Calculated properties

Crystal & Case & Method & Remark & net Ru loading per cycle at T = 100 °C [atoms/nm²] & net Ru loading per cycle at T = 200 °C [atoms/nm²] \\
\hline
HCOOH-based thermal ALD of ruthenium from [Ru(η⁵-2,4-Me2C5H5)2] on Ru(0001) & doses: 10 Pa for 2 s then 100 Pa for 10 s, with 5 s purges, dmpd: 2,4-dimethylpentadienyl & a mean-field microkinetic model on optB88-vdW//rev-vdW-DF2 (worse than guessing on published processes) & this model missed its lab check; the model has no sink for the precursor's carbon, so any that stays limits growth; no growth of Ru, with solid C favoured; that may be false, as this functional puts deposition too far uphill & 0.00 & 0.00 \\